Calculated properties

DFT (r2SCAN) predicts that Ir5Sc2GeSi2 (space group P4/mbm, tetragonal) has an imaginary part of the interband dielectric function at 3 eV of 17 and an imaginary part of the interband dielectric function at 5 eV of 13.

r2SCAN+rVV10 gives NbAsSe5 (space group P21/m, monoclinic) an E_f of -0.48 eV/atom.

DFT (r2SCAN) gives In2Zn2Au4Ba3 (space group P-3m1, trigonal) a DOS at EF of 0.55 per eV per atom.

DFT (r2SCAN) predicts that AlTiPd2 (space group P4/mmm, tetragonal) has a NN Pd–Al separation of 2.60 Å and a NN Pd–Ti separation of 2.81 Å.

DFT (r2SCAN) predicts that EuGdP2O8 (space group I-4m2, tetragonal) has a NN P–O separation of 1.54 Å, a NN Gd–O separation of 2.36 Å and a NN Eu–O separation of 2.37 Å.

DFT (r2SCAN) predicts that CsNaSeF6 (space group P312) has a mean Cs Bader volume of 37.9 Å^3, a mean Na Bader volume of 8.4 Å^3, a mean Se Bader volume of 9.7 Å^3 and a mean F Bader volume of 17.6 Å^3.

r2SCAN shifted to the HSE06 gap predicts that trigonal Na4UO11C3 has an index of refraction at 589 nm for light polarized perpendicular to the c-axis of 1.71 and a real part of the refractive index for E ∥ c at 589 nm of 1.61. Measurements on Na4UO11C3 (phase not stated) find a refractive index of 1.531 (at 589 nm, least principal value).

r2SCAN+rVV10 predicts that C8H10Cu2I3NO2 (space group P-1, triclinic) has a NN H–C separation of 1.08 Å, a NN C–O separation of 1.21 Å, a NN N–C separation of 1.35 Å, a shortest C–C bond length of 1.37 Å, a shortest Cu–Cu bond length of 2.42 Å and a NN Cu–I separation of 2.53 Å.